Calculations on Y2TeSe (space group R3m) (-0.75% uniaxial strain along [11-20]) with HSE06 yield a calculated bandgap of 0.00 eV. Calculations on Zr2AlSi2 (space group #71) with HSE06 yield a calculated bandgap of 0.00 eV. Calculations on Zr3AgZn2 (space group P4/mmm) with LDA (remark: doubtful: it relaxed to a cell whose proportions differ from the given one's by over 8%) yield a calculated bandgap of 0.00 eV. With r2SCANh, we obtain for CdZnGe2As4 (space group I-4) a calculated bandgap of 0.84 eV. With rVV10, we obtain for PbZnS2 (space group #31) a calculated bandgap of 0.22 eV. Calculations on BiNbO4 (space group #13) with GW (G0W0 from r2SCAN) yield a calculated bandgap of 3.19 eV. As measured, BiNbO4 (phase not stated) has a band gap of 2.6 eV. With evGW@r2SCAN, we obtain for InAl3P3Sb (space group #156) (cell parameters taken from InGa3P3Sb) a calculated bandgap of 1.50 eV. Calculations on BeHg2Cd2S5 (space group Imm2) with PBEsol yield a calculated bandgap of 0.46 eV. With DD-RSH-CAM, we obtain for Cs2ZnO2 (space group Ibam) a calculated bandgap of 5.00 eV. With HSE06, we obtain for rutile RuO2 (+1% axial strain in the [100] direction) a calculated bandgap of 0.00 eV. As measured, unstrained RuO2 (rutile, P42/mnm) has a band gap of 0 eV (metallic, no gap). Calculations on Li2RaSiS4 (space group #121) with HSE06 yield a calculated bandgap of 3.85 eV. With HSE06, we obtain for Zn2Si2PAs3 (space group #5) a calculated bandgap of 1.82 eV. With SCAN+rVV10, we obtain for Lu2O2Te (space group #164) ((10-10) plane strained biaxially by -0.5%) a calculated bandgap of 0.50 eV. Calculations on HfPtSe2Te2 (space group #12) with HSE12 yield a calculated bandgap of 0.00 eV. Calculations on Ge2SiC (space group #25) (+3% (001) biaxial strain, out-of-plane dimension fixed) with r2SCAN+D3(BJ)-ATM yield a calculated bandgap of 0.00 eV. Calculations on MgGa2GeN4 (space group I-42m) (-1% uniaxial strain along [001]) with HSE06 yield a calculated bandgap of 3.43 eV. With r2SCAN, we obtain for Li2InAlS2Se2 (space group #1) a calculated bandgap of 3.00 eV. With LDA, we obtain for TlLaHgBr6 (space group P312) (at 1 GPa) a calculated bandgap of 1.61 eV. Calculations on Na2PbSnCl6 (space group #146) with PBEsol yield a calculated bandgap of 3.03 eV. Calculations on Rb2NbSeCl5 (space group #107) (at 4 GPa) with PBEsol yield a calculated bandgap of 1.15 eV. Calculations on Zn2Hg2SSeTe2 (space group #35) with HSE06 yield a calculated bandgap of 0.69 eV. With MS0, we obtain for Al5N3O3 (space group #25) a calculated bandgap of 4.07 eV. With B1WC, we obtain for monoclinic ZrMo2O8 (space group #15) (-1.6% axial strain in the [010] direction) a calculated bandgap of 4.29 eV. With optB86b-vdW, we obtain for AlGeTe3 (space group #162) a calculated bandgap of 0.87 eV. With HSE12s, we obtain for BaRh2Sn (space group #166) a calculated bandgap of 0.00 eV. With r2SCAN, we obtain for PtZn2Cu (space group #65) a calculated bandgap of 0.00 eV. With LDA, we obtain for double perovskite MgLa2GeO6 a calculated bandgap of 4.44 eV. Calculations on Pt2Cl5F3 (space group #8) with evGW@r2SCAN yield a calculated bandgap of 3.03 eV. Calculations on TiAl2Si (space group Cmcm) with PBEsol+DMFT yield a calculated bandgap of 0.00 eV. Calculations on Sr2PtO4 (space group #74) (cell parameters taken from Ca2PtO4) with r2SCAN+rVV10 yield a calculated bandgap of 1.44 eV. Calculations on PtCuAl (space group #164) with HSE06 yield a calculated bandgap of 0.00 eV. Calculations on Sc3CoAl3Ge2 (space group #189) with SCAN+rVV10 yield a calculated bandgap of 0.00 eV.